First-principles data

ScRu2RhGa4 in R-3m
functional: r2SCAN
cell volume per atom: 14 A^3/atom

tetragonal CuRhScZn in I$\bar{4}$m2
functional: r2SCAN
reflectance dip wavelength: 600 nm
reflectivity at the bottom of the spectral dip: 48 %

orthorhombic AlIr$_{2}$La$_{2}$Mg in Ibam
functional: r2SCAN
C$_{11}$: 112 GPa
C$_{12}$: 62.5 GPa
C$_{13}$: 89.5 GPa
C$_{22}$: 89.8 GPa
C$_{23}$: 66.4 GPa
C$_{33}$: 109 GPa

SrMgBe2F8 in C2/m
functional: r2SCAN
mean Bader charge on strontium atoms: 1.77 e
mean Bader charge on magnesium atoms: 1.80 e
mean Bader charge on beryllium atoms: 1.78 e
mean Bader charge on fluorine atoms: -0.89 e